tetragonal P42/nmc phase of ZrO2 with 3.12% of the O sublattice left vacant without charge compensation, coherent with the polar phase's (001) plane at 0% biaxial strain, in its own energetically preferred orientation, Zr32O62 simulation cell by r2SCAN+rVV10 → mass density 6.004 g/cc, effective frequency of the polar phonons 203 cm^-1
α-cristobalite SiO2(101) at a coverage of 4.9 NH2 nm⁻², band of the wag of CH2 bonded to C and N (mixed with the umbrella of CH3 bonded to C; 3 modes per cell) at the reacting site after the step N-H* + Hf(NEtMe)4 → N-Hf(NEtMe)3* + HNEtMe, cell covering 1.6 square nanometres by rev-vdW-DF2 (remark: such values missed their lab check in r2SCAN+rVV10; one of several forms of this termination; the product may have lower forms) → harmonic vibrational frequency (intensity-weighted average) 1326 cm^-1
InGaZnO4 (amorphous, low density, 4.75 g/cm³), Ga atom (bonded to 4 O; 3.48 Å from the defect) at an O vacancy holding one H (charge -1; as H on metal; the missing O was bonded to 1 In, 2 Ga and 1 Zn; nearest metals Ga at 1.9 Å, Ga at 2.2 Å, In at 2.3 Å, Ga at 2.9 Å and Zn at 3.0 Å) by LAK on r2SCAN geometries (remark: such values missed their lab check; a learned potential made the glass; metals trap two of the electrons, and in HSE06 such forms are almost never as stable as charge +1; the sign means little, as η is near 1) → ⁷¹Ga quadrupolar coupling constant C_Q 11.8 MHz
interstitial F at the (112)[1-10] symmetric tilt grain boundary in C11b WSi2, area per solute atom of 0.82 nm² by RPBE (remark: not checked against measurements) → effect of solute on work of separation, per solute atom, Rice-Wang (positive = cohesion-enhancing, negative = embrittling), ground-state solute site on either fracture surface -3.34 eV
gas-phase reaction SiH2(CH3)2 → SiHCH3 + CH4 by transition-state theory on ωB97M-V//PBE0-D3(BJ) with Lindemann falloff (remark: this method missed its lab check on main-group rates) → log10(k_uni/s⁻¹) at 300 °C, 100 Pa N2 buffer gas -14.4
O on S's site in free-standing monolayer MoS2 (2H) under 4% biaxial tension by r2SCAN+rVV10 (remark: a lower bound, as the guest's own compounds aren't counted; not checked against measurements) → defect formation energy in the neutral charge state, Mo-rich limit, O2 gas as the O reservoir -2.13 eV, defect formation energy in the neutral charge state, S-rich limit, O2 gas as the O reservoir -0.82 eV
amorphous mixed oxide of indium, gallium and zinc in the atomic proportions 2:1:1, O atom (bonded to 3 In and 1 Ga; 3.06 Å from the defect) at interstitial H (charge -1; as H on metal; nearest metals In at 1.7 Å, In at 2.1 Å, Zn at 2.5 Å, In at 3.2 Å and In at 3.4 Å) by r2SCAN (remark: such values missed their lab check; a learned potential made the glass; usually not the lowest form at this charge; includes a lasting rearrangement of the glass) → C_Q(¹⁷O) 3.16 MHz, ηQ 0.30
Pt(CH2CHCH2)2 + SiH4 → Pt(CH2CHCH2)(SiH3) + CH3CHCH2 (silylation, gas phase) by transition-state theory with Eckart tunneling on r2SCAN-D4//ωB97X-D3(BJ) (remark: not checked against measurements; part of the path wasn't followed, so the barrier may be higher; the pair may be trapped as a complex) → log10(k∞/cm³ molecule⁻¹ s⁻¹) at 100 °C -17.1, log10(k∞/cm³ molecule⁻¹ s⁻¹) at 200 °C -16.0, log10(k∞/cm³ molecule⁻¹ s⁻¹) at 300 °C -15.3, log10(k∞/cm³ molecule⁻¹ s⁻¹) at 400 °C -14.7